First-principles data

HSE06+D3(BJ) run on ZnSbSe2S in No. 2 (remark: without LO-TO splitting) finished: highest-frequency Γ mode without LO–TO splitting = 385 cm⁻¹
optB88-vdW run on Ti2CoAl3 in No. 166, at a pressure of 8 GPa finished: average DOS within approximately ±0.2 eV of the Fermi level = 0.986 states/eV per atom
optB88-vdW run on Hf5ZrC2 in No. 12 finished: average DOS within approximately ±0.4 eV of the Fermi level = 0.810 states/eV per atom
optB88-vdW run on In2GaAlP3Sb in Cm, +1% biaxial strain in the (001) plane finished: V/N = 26.2 A^3/atom